Simulation summary

## orthorhombic Al5N3PAs in C222
AM05 results
D(E) averaged from about 0.4 eV below to about 0.4 eV above EF: 0.056 states/eV per atom

## K2ZrTaS6 in Fm-3m
HSE06 results
formation energy from the elements: -1.19 eV per atom

## K2NaAg3C6 in C2/m
HSE06 results
theoretical density: 2.993 g/cm3
mean NN distance: 1.857 Å
unit cell dimension a: 12.06 Å
unit-cell parameter b: 5.948 Å
lattice constant c: 7.915 Å
angle between the a and c axes of the conventional cell: 103.9 degrees

## CrBrI2 in Cmcm
HSE06 results
remark: not the ground state
computed energy gap: 1.56 eV

## orthorhombic B3AlN3As in Pmm2
GFN1-xTB (tight binding) results
D(E) averaged from about 0.2 eV below to about 0.2 eV above EF: 0.183 states/eV per atom

## Mn2Fe3Pt2Ni3 in P4/mmm
WC results
remark: doubtful
net spin moment: 0.47 μB/atom

## tetragonal SiSeS in P4/mbm
mBEEF results
average volume per atom: 19.2 Å³ per atom

## rhombohedral Zr2Mn3Al in R-3m, at p = 5 GPa
PBEsol results
average volume per atom: 14.1 Å³ per atom

## rhombohedral In5N4P in R3m, +1% strain applied along the [11-20] axis
r2SCAN results
computed energy gap: 0.00 eV

## rhombohedral Ge3AsO4F3 in R3
r2SCAN+rVV10 results
computed direct band gap: 4.383 eV

## rhombohedral Cd3HgZn4S8 in R3m
PET-OMat-S (machine-learned potential) results
modulus of rigidity (Hill average): 23.42 GPa
Hill Young's modulus EH: 61.94 GPa
C11: 91.59 GPa
C12: 39.95 GPa
C13: 37.62 GPa
C33: 111.1 GPa

## monoclinic ordered CaS0.8Se0.2 in C2/m
HSE06 results
unit cell dimension a: 13.49 Å
unit-cell parameter b: 4.065 Å
lattice constant c: 9.964 Å
theoretical density: 2.848 g/cm3
mean NN distance: 2.848 Å
angle between the a and c axes of the conventional cell: 119.5 degrees

## orthorhombic GaAlTe3 in Cmc2_1
MACE-MPA-0+D3(BJ) (machine-learned potential) results
average volume per atom: 28.4 Å³ per atom

## tetragonal Ca2MgNi4Al3 in P-4m2
r2SCAN results
formation energy from the elements: -0.33 eV per atom

## V2Ir3Hg in P4/mmm
PET-OMAD-S (machine-learned potential) results
average volume per atom: 14.5 Å³ per atom

## tetragonal CrCoPt6 in P4mm
PBEsol results
unit cell dimension a: 3.849 Å
lattice constant c: 7.682 Å
theoretical density: 18.69 g/cm3
mean NN distance: 2.707 Å

## ScSi2 in Fm-3m
LDA (VWN) results
D(E) averaged from about 0.2 eV below to about 0.2 eV above EF: 0.544 states/eV per atom
Fermi-surface average of vF: 6.994 10⁵ m/s

## cubic V7Co in Im-3m
PBEsol results
computed energy gap: 0.00 eV

## rhombohedral Ga4Al2N3AsP2 in R3, +2.4% biaxial strain parallel to (0001)
r2SCAN results
unit cell dimension a: 6.218 Å
lattice constant c: 17.42 Å
theoretical density: 4.372 g/cm3
mean NN distance: 2.090 Å
shortest Al–neighbor distance in the first coordination shell: 2.068 Å
maximum distance from Al to its first-shell neighbors: 2.088 Å

## monoclinic Li2LaSbTe3S in Pm
r2SCAN results
formation energy from the elements: -1.15 eV per atom

## hexagonal Zr4ZnC2Bi in P-6m2
LDA results
formation energy from the elements: -0.67 eV per atom

## triclinic C32H34N2O2S2 in P-1, at p = 1.5 GPa
r2SCAN+D3(BJ) results
computed direct band gap: 1.071 eV

## tetragonal CdSn4Se5 in I4/m, -0.75% biaxial strain parallel to (001)
PBEsol results
elastic strain energy: 1.603 meV/atom
direction-averaged in-plane stress σip (positive for tension): -1.195 GPa

## hexagonal LaV2 in P6/mmm
PBEsol results
remark: not the ground state; doubtful
computed energy gap: 0.00 eV